When Ga2V2O7 (C2/m, #12) is calculated with SevenNet-0 (machine-learned potential), the volume is 12.1 Å³/atom.